Calculated properties

Ta2CrS6 (tantalum chromium sulfide) [C2/m], isolated sheet, 1 layer
functional: rVV10
magnetic moment per atom: 0.27 μ_B/atom

Rh-Co-Al compound Rh2CoAl [Fm-3m], (110) facet, 8.3 Å film
functional: LDA
magnetic moment per atom: 0.73 μ_B/atom

Ta2CrS5Se [Cm], sheet, 2 layers
functional: r²SCAN
magnetic moment per atom: 0.22 μ_B/atom

gadolinium copper oxide (Gd2CuO4) [I4/mmm], (100) facet, 7.7 Å film
functional: r²SCAN
magnetic moment per atom: 2.05 μ_B/atom

CsCl-type neptunium monoarsenide(110) surface [Pm-3m], 14.6 Å film
functional: MS-PBEl
magnetic moment per atom: 2.01 μ_B/atom

PdCuBr6 (palladium copper bromide) [C2/m], isolated sheet, 2 layers
functional: LDA
magnetic moment per atom: 0.00 μ_B/atom

Ru-Ir-Co compound RuIr2Co2 [P-3m1]
functional: GGA-PBEsol
magnetic moment per atom: 0.65 μ_B/atom

CmCl3(0001) surface [P63/m], 10.3 Å film
functional: r²SCAN
magnetic moment per atom: 1.75 μ_B/atom

Mn-Ir-Al compound MnIr3Al2 [P-3m1], (10-10) facet, 14.7 Å film
functional: optB88-vdW
magnetic moment per atom: 0.64 μ_B/atom

PrAgSb2 (praseodymium silver antimonide) [P4/nmm], (100) facet, 4.3 Å film
functional: GGA-PBEsol
magnetic moment per atom: 0.58 μ_B/atom

SmMnSi [P4/nmm]
functional: PBEsol+U
magnetic moment per atom: 2.73 μ_B/atom

HfNbCrN3 (hafnium niobium chromium nitride) [C2/m]
functional: MS1
remark: not the ground state
magnetic moment per atom: 0.39 μ_B/atom

Co-Pt compound CoPt5 [Cmmm], (010) facet, 11.6 Å film
functional: r2SCAN+rVV10
magnetic moment per atom: 0.54 μ_B/atom

RbNiInCl6 (rubidium nickel indium chloride) [P312]
functional: r2SCAN+rVV10
magnetic moment per atom: 0.22 μ_B/atom

Rh-Co-Ni compound Rh4CoNi5 [C2/m], (110) facet, 10.5 Å film
functional: r²SCAN
magnetic moment per atom: 1.04 μ_B/atom

Hf-Fe-Pt-Al compound HfFePtAl [F-43m], (110) facet, 6.6 Å film
functional: mBEEF
remark: doubtful
magnetic moment per atom: 0.46 μ_B/atom

Rb2NaMnO4 (rubidium sodium manganese oxide) [P21/m]
functional: GGA-PBEsol
magnetic moment per atom: 0.25 μ_B/atom

Fe-Pt-Ga compound FePt3Ga [C2/c], (100) facet, 6.5 Å film
functional: r2SCAN+rVV10
magnetic moment per atom: 0.78 μ_B/atom

GdPd2Si3 [P6/mmm]
functional: PBEsol+SOC
magnetic moment per atom: 1.13 μ_B/atom

Cs4RuO4 [I4/m], (001) surface, 8.8 Å film
functional: HSEsol
remark: not the ground state
magnetic moment per atom: 0.22 μ_B/atom

RbMgMnCl6 (rubidium magnesium manganese chloride) [C2], (100) facet, 6.5 Å film
functional: HSEsol
magnetic moment per atom: 0.44 μ_B/atom

Fe-Ni compound FeNi2 [Cmcm], (001) facet, 3.5 Å film
functional: HSE
remark: doubtful: the cells may be in different spin or electronic states, so their differences needn't come from the stated change
magnetic moment per atom: 1.69 μ_B/atom

CuIO6Sr [P312]
functional: r²SCAN
magnetic moment per atom: 0.22 μ_B/atom

MnCo2Al [Fm-3m]
functional: PBEsol+SOC
magnetic moment per atom: 1.00 μ_B/atom
experiment: saturation moment per atom = 1 μB